First-principles data

binary-encounter-Bethe (BEB) theory on G0W0 levels//ωB97X-D3(BJ) gives gaseous HfCl3(SMe) (name: trichloro(methanethiolato)hafnium) (remark: not checked against measurements) a σ$_{ion}$ (total, electron impact, 10 eV) of 0.00369 Å², a σ$_{ion}$ (total, electron impact, 12 eV) of 0.479 Å², a σ$_{ion}$ (total, electron impact, 15 eV) of 3.25 Å², a σ$_{ion}$ (total, electron impact, 20 eV) of 8.48 Å², a σ$_{ion}$ (total, electron impact, 30 eV) of 15.2 Å² and a σ$_{ion}$ (total, electron impact, 50 eV) of 20.2 Å².
binary-encounter-Bethe (BEB) theory on G0W0 levels//ωB97X-D3(BJ) gives gaseous TeH(CF3) (name: hydrido(trifluoromethyl)tellurium) (remark: not checked against measurements) a σ$_{ion}$ (total, electron impact, 10 eV) of 0.194 Å², a σ$_{ion}$ (total, electron impact, 12 eV) of 0.691 Å², a σ$_{ion}$ (total, electron impact, 15 eV) of 1.65 Å², a σ$_{ion}$ (total, electron impact, 20 eV) of 3.42 Å², a σ$_{ion}$ (total, electron impact, 30 eV) of 6.42 Å² and a σ$_{ion}$ (total, electron impact, 50 eV) of 9.06 Å².